BaZnGe2Se6 [P1] | PBEsol | volume: 26 Å³ per atom
CuReN$_{2}$ [P6$_{3}$/mmc] | HSE06 | calculated least direct gap: 1.39 eV